DFT results

Q: What does DFT (r2SCAN) give for diffusion of the interstitial O along the Σ5 (310)[001] symmetric tilt grain boundary in fluorite NiSi2 (remark: not checked against measurements)?
A: The migration energy barrier in the [001] direction is 1.56 eV, the migration energy barrier in the [1-30] direction is 1.99 eV, the minimum migration barrier over directions, relative to the bulk value is 0.59 eV and the migration barrier in the easiest direction minus the bulk's, plus the segregation energy is -1.13 eV.

Task: estimate the PBEsol on r²SCAN geometries result for Na_i diffusion in cubic Ni3Si in Pm-3m (remark: not checked against measurements).
Answer: migration barrier in all three dimensions 1.64 eV and solution energy at the highest saddle point, relative to bulk Na 7.91 eV

Q: What does hybrid DFT (HSE06) give for diffusion of Be-site Ga via Be vacancies in wurtzite BeO in P6_3mc (path: the lowest for long-range travel within one plane, charge -1) (remark: not checked against measurements)?
A: The E_m is 1.85 eV.

Task: estimate the optB86b-vdW on r²SCAN geometries result for Pd_i diffusion in tetragonal WSi2 in I4/mmm (remark: not checked against measurements).
Answer: E_m in the (001) plane 3.21 eV and upper bound on the barrier to 3D long-range migration, E_m 3.64 eV

Task: estimate the DFT (r2SCAN) result for La migration by the vacancy mechanism in ZrB2 in P6/mmm (on Zr's site, paired with a vacancy of Zr) (remark: not checked against measurements; activation energies built on it missed their lab check).
Answer: E_m in the (001) plane 5.80 eV, upper bound on the barrier to 3D long-range migration, E_m 9.14 eV and E_saddle,max (solute hops) − E_min (solute–vacancy pair) 3.14 eV

Task: estimate the DD-PBE0 result for diffusion of the pair of substitutional La and a vacancy on Hf sites along the (100) twin boundary in monoclinic HfO2 (Q = -5) (remark: the same calculation in r2SCAN missed its lab check; no finite-size charge correction).
Answer: migration energy barrier in the [010] direction 3.57 eV, migration energy barrier in the [001] direction 3.47 eV and minimum migration barrier over directions, relative to the bulk value -0.06 eV

Q: What does DFT (r2SCAN) give for Ni migration by the vacancy mechanism in θ-TaN in P-6m2 (path: the lowest for long-range travel within one plane, on Ta's site, paired with a vacancy of Ta) (remark: not checked against measurements)?
A: The E_m is 2.73 eV.

Task: estimate the optB86b-vdW on r²SCAN geometries result for Ag_i diffusion in orthorhombic IrSi in Pnma (short axis b, intermediate axis a, long axis c) (remark: not checked against measurements).
Answer: diffusion barrier along [010] 1.41 eV, migration barrier in all three dimensions 2.18 eV, solution energy at the highest saddle point, relative to bulk Ag 4.10 eV, E_int − E_min, with E_int for the true interstitial and E_min for the lowest-energy form, on a host site 1.19 eV and direct interstitial hopping barrier (no intermediate substitutional configuration) 2.05 eV

Task: estimate the RPBE result for diffusion of the pair of substitutional Cl and a vacancy on Si sites along the Σ11 (113)[1-10] symmetric tilt grain boundary in fluorite CoSi2 (remark: not checked against measurements; a lower path may exist).
Answer: migration energy barrier in the [1-10] direction 2.09 eV, migration energy barrier in the [33-2] direction 2.09 eV, minimum migration barrier over directions, relative to the bulk value 0.48 eV and migration barrier in the easiest direction minus the bulk's, plus the segregation energy -1.59 eV

Q: What does optB86b-vdW on r²SCAN geometries give for vacancy-assisted Nb migration in cubic AlRh in Pm-3m (replacing rhodium, with a rhodium-site vacancy as its partner) (remark: not checked against measurements; an upper bound; activation energies built on it missed their lab check)?
A: The migration barrier in all three dimensions is 3.37 eV and the E_saddle,max (solute hops) − E_min (solute–vacancy pair) is 2.58 eV.

Q: What does PBEsol on r²SCAN geometries give for vacancy-assisted Ga migration in cubic HfC in Fm-3m (replacing carbon, with a carbon-site vacancy as its partner) (remark: not checked against measurements; activation energies built on it missed their lab check)?
A: The migration barrier in all three dimensions is 3.19 eV and the E_saddle,max (solute hops) − E_min (solute–vacancy pair) is 2.34 eV.

Q: What does PBEsol on r²SCAN geometries give for V migration by the vacancy mechanism in W in Pm-3n (on W's site, paired with a vacancy of W) (remark: not checked against measurements)?
A: The diffusion barrier along [100] is 2.63 eV, the upper bound on the barrier to 3D long-range migration, E_m is 2.77 eV, the E_saddle,max (solute hops) − E_min (solute–vacancy pair) is 2.30 eV and the vacancy–solute binding energy, positive for attraction is -0.09 eV.

Task: estimate the optB86b-vdW on r²SCAN geometries result for Zn_i diffusion in orthorhombic TiSi in Pnma (axes b < c < a) (remark: not checked against measurements).
Answer: diffusion barrier along [010] 1.98 eV, migration barrier in all three dimensions 2.39 eV and solution energy at the highest saddle point, relative to bulk Zn 5.64 eV

Task: estimate the RPBE on r²SCAN geometries result for vacancy-assisted Si migration in cubic AlSc in Pm-3m (replacing aluminum, with an aluminum-site vacancy as its partner) (remark: not checked against measurements; the whole cell distorts, so it may depend on the cell's size; an upper bound; activation energies built on it missed their lab check).
Answer: migration barrier in all three dimensions 2.46 eV and E_saddle,max (solute hops) − E_min (solute–vacancy pair) 2.02 eV

Q: What does DFT (r2SCAN) give for diffusion of O-site S via O vacancies in rutile GeO2 (path: the lowest for long-range travel, charge 0) (remark: not checked against measurements)?
A: The E_m is 3.61 eV.

Q: What does PBEsol on r²SCAN geometries give for vacancy-assisted In migration in trigonal Nb2N in P-31m (replacing niobium, with a niobium-site vacancy as its partner) (remark: not checked against measurements; activation energies built on it missed their lab check)?
A: The E_m in the (001) plane is 3.38 eV, the upper bound on the barrier to 3D long-range migration, E_m is 3.77 eV and the E_saddle,max (solute hops) − E_min (solute–vacancy pair) is 0.92 eV.

Task: estimate the DFT (r2SCAN) result for vacancy-assisted Ru migration in cubic Mo3Si in Pm-3n (replacing molybdenum, with a molybdenum-site vacancy as its partner) (remark: not checked against measurements; an upper bound; activation energies built on it missed their lab check).
Answer: diffusion barrier along [010] 3.04 eV, upper bound on the barrier to 3D long-range migration, E_m 3.07 eV and E_saddle,max (solute hops) − E_min (solute–vacancy pair) 2.42 eV

Task: estimate the PBEsol on r²SCAN geometries result for Pd_i diffusion in orthorhombic Ni2Si in Pnma (short axis b, intermediate axis a, long axis c) (remark: not checked against measurements; the whole cell distorts, so it may depend on the cell's size).
Answer: diffusion barrier along [010] 1.39 eV, migration barrier in all three dimensions 1.46 eV and solution energy at the highest saddle point, relative to bulk Pd 4.57 eV

Q: What does PBEsol on r²SCAN geometries give for vacancy-assisted La migration in cubic NbC in Fm-3m (replacing niobium, with a niobium-site vacancy as its partner) (remark: not checked against measurements; the ideal crystal is unstable in this method; an upper bound; activation energies built on it missed their lab check)?
A: The migration barrier in all three dimensions is 4.83 eV and the E_saddle,max (solute hops) − E_min (solute–vacancy pair) is 4.00 eV.

Task: estimate the PBEsol on r²SCAN geometries result for vacancy-assisted Mn migration in tetragonal Ti2CN in I4_1/amd (ordered-alloy cell, substitutional defect at Ti as a complex with a Ti monovacancy) (remark: not checked against measurements; activation energies built on it missed their lab check).
Answer: migration barrier in all three dimensions 4.13 eV and E_saddle,max (solute hops) − E_min (solute–vacancy pair) 3.18 eV

Task: estimate the optB86b-vdW on r²SCAN geometries result for Zn migration by the vacancy mechanism in RuTi in Pm-3m (on Ti's site, paired with a vacancy of Ti) (remark: not checked against measurements; an upper bound; activation energies built on it missed their lab check).
Answer: migration barrier in all three dimensions 2.62 eV and E_saddle,max (solute hops) − E_min (solute–vacancy pair) 1.97 eV

Task: estimate the RPBE result for diffusion of the interstitial F along the Σ5 (310)[001] symmetric tilt grain boundary in CsCl-type IrAl (remark: not checked against measurements).
Answer: migration energy barrier in the [001] direction 0.61 eV, migration energy barrier in the [1-30] direction 3.32 eV, minimum migration barrier over directions, relative to the bulk value 0.21 eV and migration barrier in the easiest direction minus the bulk's, plus the segregation energy -3.23 eV

Task: estimate the DFT (r2SCAN) result for diffusion of the pair of substitutional O and a vacancy on N sites along the Σ11 (113)[1-10] symmetric tilt grain boundary in rock-salt TiN (remark: not checked against measurements).
Answer: migration energy barrier in the [1-10] direction 2.17 eV, migration energy barrier in the [33-2] direction 2.83 eV, minimum migration barrier over directions, relative to the bulk value -1.23 eV and migration barrier in the easiest direction minus the bulk's, plus the segregation energy -2.13 eV

Q: What does DFT (PBEsol) give for diffusion of the pair of substitutional S and a vacancy on Si sites along the coincidence interface of tetragonal MoSi2(110) with β-Si3N4(0001) (lattices matched 3:1 by surface cells, in-plane rotation 29.9°, Si3N4 lattice strained to fit by 3.1% and 2.8%) (remark: the same calculation in r2SCAN missed its lab check; an idealized interface)?
A: The migration energy barrier in the [-111] direction is 2.47 eV, the in-plane migration barrier perpendicular to [-111] is 2.47 eV, the minimum migration barrier over directions, relative to the bulk value is 1.35 eV and the migration barrier in the easiest direction minus the bulk's, plus the segregation energy is 0.01 eV.

Task: estimate the DFT (r2SCAN) result for Pd_i diffusion in cubic HfN in Fm-3m (remark: not checked against measurements).
Answer: migration barrier in all three dimensions 1.20 eV, solution energy at the highest saddle point, relative to bulk Pd 9.83 eV, E_int − E_min, with E_int for the true interstitial and E_min for the lowest-energy form, on a host site 1.13 eV and direct interstitial hopping barrier (no intermediate substitutional configuration) 0.07 eV

Q: What does optB86b-vdW on r²SCAN geometries give for vacancy-assisted In migration in hexagonal VN in P-6m2 (replacing vanadium, with a vanadium-site vacancy as its partner) (remark: not checked against measurements; a structure wasn't relaxed in its final electronic state; activation energies built on it missed their lab check)?
A: The E_m in the (001) plane is 2.65 eV, the upper bound on the barrier to 3D long-range migration, E_m is 2.91 eV and the E_saddle,max (solute hops) − E_min (solute–vacancy pair) is 1.43 eV.

Task: estimate the DFT (r2SCAN) result for diffusion of the interstitial H along the coincidence interface of Si-terminated NiSi2(111) with Ta-terminated WC-type TaN(0001) (lattices matched 7:12 by surface cells, in-plane rotation 10.9°, TaN lattice strained to fit by -1% and -1%) (remark: this method missed its lab check; an idealized interface).
Answer: migration energy barrier in the [-101] direction 1.16 eV, migration energy barrier in the [1-21] direction 1.16 eV, minimum migration barrier over directions, relative to the bulk value 0.89 eV and migration barrier in the easiest direction minus the bulk's, plus the segregation energy -1.06 eV

Q: What does DFT (PBEsol) give for Mn migration by the interstitial mechanism in ZrSiO4 in I41/amd (path: the lowest for long-range travel along one line, charge 0) (remark: not a true saddle in this method; an unconfirmed saddle; not checked against measurements)?
A: The E_m is 0.00 eV and the migration volume (positive if pressure raises the barrier) is -0.4 Å^3.

Task: estimate the RPBE on r²SCAN geometries result for vacancy-assisted Ag migration in hexagonal MoC in P-6m2 (replacing carbon, with a carbon-site vacancy as its partner) (remark: not checked against measurements; an upper bound; activation energies built on it missed their lab check).
Answer: E_m in the (001) plane 2.64 eV, upper bound on the barrier to 3D long-range migration, E_m 4.11 eV and E_saddle,max (solute hops) − E_min (solute–vacancy pair) 1.46 eV

Q: What does DFT (PBEsol) give for diffusion of the pair of substitutional Ge and a vacancy on Al sites along the Σ5 (310)[001] symmetric tilt grain boundary in L12 Al3Sc (remark: not checked against measurements)?
A: The migration energy barrier in the [001] direction is 1.43 eV, the migration energy barrier in the [1-30] direction is 2.21 eV, the minimum migration barrier over directions, relative to the bulk value is 0.28 eV and the migration barrier in the easiest direction minus the bulk's, plus the segregation energy is -1.27 eV.

Task: estimate the RPBE on r²SCAN geometries result for vacancy-assisted Au migration in hexagonal NbSi2 in P6_222 (replacing niobium, with a niobium-site vacancy as its partner) (remark: not checked against measurements; an upper bound; activation energies built on it missed their lab check).
Answer: diffusion barrier along [001] 4.82 eV, upper bound on the barrier to 3D long-range migration, E_m 5.16 eV and E_saddle,max (solute hops) − E_min (solute–vacancy pair) 1.06 eV

Task: estimate the DFT (r2SCAN) result for Cr_i diffusion in rhombohedral perovskite AlLaO3 (path: the lowest for long-range travel, charge +2) (remark: not checked against measurements).
Answer: E_m 2.04 eV